Computed values

Compound; Symmetry; Method; Net magnetic moment [μB per atom]
Mg2FeH6; Fm-3m; r²SCAN; 0.00